Relaxed structures from a DFT study of one Cd atom on free-standing monolayer 1H-MoSe2 with two neighbouring empty Se columns

They can include metastable forms and reference structures, such as a clean host or a free molecule. Learned potentials proposed many of the starting structures, and made any amorphous part.

A slab (CdMo27Se50), relaxed in r2SCAN+rVV10:
78
Lattice="14.8664 8.5831 0 -14.8664 8.5831 0 0 0 17" pbc="T T F"
Se 0.93 0.64 6.643
Se -2.184 15.78 6.63
Se 0.75 4.179 6.686
Se 4.089 4.215 6.71
Se -5.762 4.311 6.696
Se -2.432 4.321 6.688
Se 7.467 4.318 6.67
Se 2.492 7.098 6.69
Se -10.941 7.215 6.681
Se -7.508 7.189 6.697
Se -4.142 7.182 6.679
Se -0.818 7.171 6.686
Se 5.835 7.159 6.669
Se 9.243 7.217 6.683
Se -9.184 10.028 6.703
Se -5.786 10.043 6.669
Se -2.452 10.04 6.665
Se 0.863 10.004 6.669
Se 4.156 10.015 6.668
Se 7.516 10.037 6.675
Se 10.979 10.087 6.725
Se -4.044 12.915 6.666
Se -0.722 12.922 6.663
Se 2.441 12.94 6.665
Se 5.76 12.899 6.684
Mo -0.334 16.276 8.241
Mo 5.793 5.244 8.317
Mo -7.452 5.262 8.336
Mo -9.2 8.145 8.349
Mo -5.808 8.14 8.327
Mo -2.477 8.143 8.334
Mo 0.847 8.105 8.334
Mo 4.161 8.097 8.321
Mo 7.52 8.123 8.317
Mo 10.967 8.147 8.325
Mo -7.451 10.983 8.319
Mo -4.103 11.002 8.319
Mo -0.779 10.974 8.324
Mo 2.496 10.978 8.325
Mo 5.813 10.97 8.323
Mo 9.17 10.983 8.342
Mo -5.702 13.863 8.309
Mo -2.351 13.855 8.32
Mo 0.847 13.94 8.338
Mo 4.072 13.859 8.336
Mo 0.318 2.432 8.375
Mo 4.074 2.356 8.409
Mo -2.275 2.557 8.42
Mo 2.462 5.179 8.354
Mo -4.128 5.292 8.352
Mo -0.825 5.285 8.369
Mo -12.676 7.799 8.361
Se 2.221 1.318 9.84
Se 9.232 7.2 9.947
Se -5.783 4.311 9.989
Se 0.779 4.259 10.044
Se 4.134 4.272 10.004
Se 7.475 4.324 9.958
Se 2.503 7.125 9.978
Se -10.89 7.156 10.034
Se -7.493 7.185 9.974
Se -4.152 7.207 9.992
Se -0.818 7.207 10.005
Se 5.841 7.159 9.965
Se -9.122 10.038 10.009
Se 0.864 10.013 9.982
Se 4.158 10.013 9.975
Se 7.495 10.023 9.977
Se 10.902 10.043 9.999
Se -5.784 10.053 9.972
Se -2.456 10.054 9.983
Se -4.057 12.918 9.966
Se -0.729 12.907 9.994
Se 2.446 12.92 10.005
Se 5.76 12.885 9.977
Se -2.197 15.759 10.01
Se -2.467 4.386 10.066
Cd -0.867 0.968 10.37

A slab (CdMo27Se50), relaxed in r2SCAN+rVV10:
78
Lattice="14.8664 8.5831 0 -14.8664 8.5831 0 0 0 17" pbc="T T F"
Se 4.213 4.383 6.643
Se -9.006 10.038 6.644
Se -5.753 4.344 6.724
Se -2.396 4.344 6.695
Se 7.531 4.347 6.689
Se -0.754 7.124 6.73
Se -7.495 7.215 6.747
Se -4.095 7.183 6.705
Se 5.874 7.245 6.689
Se 9.228 7.232 6.701
Se -5.691 10.033 6.674
Se -2.382 10.017 6.699
Se 0.903 9.997 6.723
Se 4.176 10.048 6.713
Se 7.516 10.096 6.708
Se 10.953 10.083 6.734
Se -4.012 12.902 6.683
Se -0.692 12.915 6.684
Se 2.47 12.953 6.726
Se 5.747 12.958 6.743
Se -2.256 15.775 6.681
Se 0.748 0.538 6.778
Se 0.833 4.014 6.842
Se 2.529 7.09 6.752
Se -11.028 7.31 6.798
Mo 4.438 2.586 8.337
Mo 5.865 5.337 8.328
Mo 7.54 8.177 8.346
Mo -7.338 10.981 8.32
Mo -4.043 10.986 8.339
Mo -2.338 13.836 8.349
Mo -5.661 13.879 8.327
Mo -2.275 2.566 8.409
Mo 2.581 5.149 8.396
Mo -0.775 5.239 8.414
Mo -7.435 5.29 8.376
Mo -4.107 5.301 8.377
Mo -2.421 8.116 8.369
Mo 0.881 8.093 8.383
Mo 4.199 8.134 8.367
Mo -9.184 8.225 8.38
Mo -5.752 8.153 8.355
Mo 10.923 8.151 8.352
Mo -0.737 10.977 8.367
Mo 2.524 10.988 8.381
Mo 5.82 11.015 8.372
Mo 9.18 11.019 8.369
Mo 0.848 13.912 8.393
Mo 4.066 13.917 8.41
Mo -0.49 16.246 8.405
Mo 0.024 2.266 8.512
Mo -12.836 7.719 8.505
Cd 2.627 1.675 10.016
Se -5.756 4.338 10.023
Se 2.545 7.114 10.014
Se -7.47 7.226 9.992
Se -4.108 7.201 10.027
Se -0.772 7.165 10.044
Se 5.891 7.219 10.006
Se 9.217 7.211 9.978
Se -2.407 10.033 10.015
Se 0.892 10.004 10.032
Se 4.186 10.036 10.033
Se -8.98 10.089 10.047
Se -5.705 10.055 10.002
Se 7.519 10.071 10.016
Se 10.927 10.055 10.022
Se -7.329 12.929 9.964
Se -4.033 12.898 9.988
Se 5.774 12.933 10.027
Se -2.334 15.73 10.04
Se 0.827 4.135 10.091
Se -2.435 4.36 10.102
Se 4.274 4.386 10.06
Se -10.914 7.262 10.104
Se -0.727 12.909 10.053
Se 2.461 12.933 10.061
Se 0.375 0.395 10.357

A slab (CdMo27Se50), relaxed in r2SCAN+rVV10:
78
Lattice="14.8664 8.5831 0 -14.8664 8.5831 0 0 0 17" pbc="T T F"
Se 4.168 4.333 6.217
Se -2.425 4.352 6.222
Se -9.08 10.032 6.24
Se 0.821 0.531 6.255
Se 0.807 4.118 6.273
Se -5.764 4.328 6.294
Se 7.497 4.332 6.307
Se 2.518 7.116 6.292
Se -10.939 7.243 6.293
Se -7.495 7.21 6.328
Se -4.124 7.194 6.278
Se -0.788 7.171 6.266
Se 5.865 7.199 6.288
Se 9.24 7.22 6.325
Se -2.425 10.048 6.288
Se 0.879 10.02 6.291
Se 4.172 10.036 6.29
Se -5.74 10.056 6.291
Se 7.512 10.062 6.296
Se 10.95 10.068 6.312
Se -4.016 12.937 6.321
Se -0.709 12.942 6.316
Se 2.459 12.947 6.319
Se 5.758 12.928 6.32
Se -2.195 15.814 6.322
Mo 0.105 2.355 7.912
Mo 4.317 2.527 7.933
Mo -2.239 2.584 7.931
Mo 2.535 5.166 7.922
Mo -4.114 5.294 7.936
Mo -0.794 5.266 7.922
Mo 5.812 5.29 7.936
Mo -2.445 8.127 7.934
Mo 0.861 8.101 7.93
Mo 4.181 8.118 7.937
Mo -5.771 8.154 7.944
Mo 7.529 8.156 7.948
Mo -7.412 10.971 7.943
Mo 9.178 11.011 7.947
Mo -7.433 5.277 7.953
Mo -12.716 7.729 7.967
Mo -9.204 8.197 7.956
Mo 10.95 8.165 7.968
Mo -4.07 11.004 7.952
Mo -0.762 10.975 7.955
Mo 2.517 10.976 7.956
Mo 5.819 10.994 7.953
Mo -5.688 13.875 7.956
Mo -2.324 13.88 7.992
Mo 0.864 13.898 8.02
Mo 4.077 13.894 7.984
Mo -0.385 16.309 8.004
Se 0.807 4.123 9.558
Se -5.749 4.332 9.596
Se 4.153 4.335 9.642
Se 7.479 4.33 9.582
Se -2.41 4.356 9.635
Se 2.512 7.103 9.564
Se -10.923 7.249 9.65
Se -7.482 7.214 9.573
Se -4.115 7.189 9.596
Se -0.785 7.16 9.588
Se 5.855 7.191 9.592
Se 9.22 7.219 9.588
Se -2.432 10.022 9.603
Se 0.879 9.985 9.602
Se 4.178 10.013 9.607
Se -9.085 10.05 9.646
Se -5.747 10.051 9.601
Se 7.516 10.059 9.603
Se 10.955 10.091 9.585
Se -4.047 12.918 9.611
Se 5.786 12.917 9.607
Se 0.895 0.659 9.666
Se -0.755 12.868 9.67
Se 2.503 12.885 9.662
Se -2.235 15.813 9.666
Cd 0.813 15.241 10.783

A slab (CdMo27Se50), relaxed in r2SCAN+rVV10:
78
Lattice="14.8664 8.5831 0 -14.8664 8.5831 0 0 0 17" pbc="T T F"
Se 0.857 0.559 5.831
Se -2.401 4.351 5.849
Se -10.914 7.215 5.844
Se 0.818 4.11 5.903
Se -5.739 4.332 5.886
Se 4.192 4.294 5.871
Se 2.534 7.094 5.905
Se -7.478 7.216 5.902
Se -4.104 7.203 5.882
Se -0.769 7.166 5.886
Se 5.886 7.186 5.892
Se 9.271 7.225 5.921
Se 0.895 10.007 5.889
Se 4.191 10.014 5.882
Se 7.534 10.048 5.884
Se -9.11 10.062 5.876
Se -5.731 10.066 5.884
Se -2.404 10.052 5.884
Se 10.978 10.074 5.918
Se -7.338 12.924 5.899
Se -3.989 12.94 5.902
Se -0.679 12.946 5.866
Se 2.496 12.922 5.868
Se 5.796 12.906 5.887
Se -2.18 15.83 5.894
Mo 0.121 2.327 7.538
Mo 4.183 2.45 7.535
Mo 2.553 5.145 7.544
Mo -7.422 5.28 7.533
Mo -4.102 5.302 7.54
Mo -0.774 5.264 7.55
Mo 5.854 5.277 7.542
Mo -12.695 7.708 7.523
Mo -2.428 8.14 7.541
Mo 0.883 8.098 7.543
Mo 4.199 8.103 7.542
Mo 7.556 8.146 7.545
Mo -9.196 8.187 7.529
Mo -5.768 8.161 7.535
Mo -7.399 10.996 7.536
Mo -4.053 11.013 7.54
Mo -0.739 10.996 7.541
Mo 2.538 10.975 7.54
Mo 5.84 10.983 7.537
Mo 9.188 11.011 7.535
Mo -5.656 13.878 7.547
Mo -2.285 13.896 7.545
Mo 0.918 13.929 7.538
Mo 4.115 13.878 7.534
Mo -2.218 2.572 7.554
Mo 10.981 8.167 7.567
Mo -0.351 16.331 7.572
Se 0.816 4.105 9.186
Se -5.747 4.335 9.185
Se 4.192 4.287 9.21
Se -2.409 4.362 9.25
Se 2.535 7.095 9.181
Se -10.914 7.225 9.21
Se -7.483 7.217 9.16
Se -4.11 7.205 9.195
Se -0.77 7.173 9.203
Se 5.883 7.186 9.194
Se 9.255 7.217 9.187
Se 0.897 10.01 9.193
Se 4.192 10.018 9.197
Se -9.112 10.056 9.19
Se -5.735 10.061 9.19
Se -2.406 10.051 9.197
Se 7.533 10.055 9.193
Se 10.955 10.089 9.191
Se -7.343 12.916 9.186
Se -3.989 12.933 9.187
Se -0.672 12.941 9.216
Se 2.5 12.926 9.208
Se 5.796 12.91 9.182
Se -2.184 15.822 9.248
Se 0.89 0.582 9.268
Cd -1.397 1.217 11.169

A slab (CdMo27Se50), relaxed in r2SCAN+rVV10:
78
Lattice="14.8664 8.5831 0 -14.8664 8.5831 0 0 0 17" pbc="T T F"
Se 0.649 0.477 6.754
Se -5.726 4.286 6.841
Se -2.405 4.302 6.782
Se 4.088 4.469 6.82
Se -7.375 7.117 6.844
Se -4.045 7.117 6.834
Se -0.768 7.145 6.843
Se 2.491 7.238 6.831
Se -10.949 7.287 6.849
Se 5.82 7.368 6.77
Se -8.955 9.885 6.815
Se -5.591 9.925 6.763
Se -2.391 10.017 6.841
Se 0.863 10.056 6.839
Se 4.139 10.126 6.837
Se 7.508 10.089 6.848
Se -0.767 12.93 6.815
Se 2.423 12.993 6.819
Se -2.319 15.747 6.818
Se 0.799 4.095 6.869
Se 9.155 7.163 6.872
Se 10.932 10.022 6.857
Se -7.552 12.803 6.933
Se -4.109 12.881 6.856
Se 5.753 12.95 6.862
Cd 2.902 1.917 8.513
Mo 0.036 2.257 8.5
Mo -2.275 2.533 8.499
Mo -7.391 5.238 8.5
Mo -4.078 5.235 8.499
Mo -0.805 5.227 8.499
Mo 2.414 5.355 8.5
Mo 5.707 5.615 8.499
Mo -12.833 7.736 8.5
Mo -9.065 8.005 8.5
Mo -5.674 8.073 8.499
Mo -2.411 8.098 8.499
Mo 10.88 8.11 8.499
Mo 0.855 8.155 8.5
Mo 4.16 8.229 8.499
Mo 7.487 8.184 8.499
Mo -7.15 10.707 8.5
Mo -4.051 10.948 8.499
Mo -0.768 11.001 8.5
Mo 5.805 11.035 8.499
Mo 9.189 10.987 8.499
Mo 2.479 11.053 8.5
Mo -9.504 11.666 8.501
Mo -5.779 13.813 8.499
Mo -2.406 13.835 8.499
Mo 0.793 13.928 8.5
Mo 4.036 13.916 8.5
Mo -0.505 16.235 8.499
Se 0.799 4.095 10.13
Se 9.155 7.163 10.127
Se 10.932 10.022 10.142
Se -7.552 12.804 10.066
Se -4.11 12.881 10.143
Se 5.753 12.95 10.137
Se 0.649 0.477 10.246
Se -5.726 4.285 10.157
Se -2.405 4.302 10.216
Se 4.088 4.47 10.181
Se -7.375 7.117 10.155
Se -4.045 7.117 10.165
Se -0.768 7.145 10.156
Se 2.491 7.238 10.168
Se -10.949 7.287 10.151
Se 5.82 7.368 10.228
Se -8.954 9.885 10.185
Se -5.591 9.925 10.235
Se -2.391 10.017 10.158
Se 0.863 10.056 10.16
Se 4.139 10.126 10.162
Se 7.508 10.089 10.15
Se -0.767 12.93 10.185
Se 2.423 12.993 10.18
Se -2.32 15.747 10.18
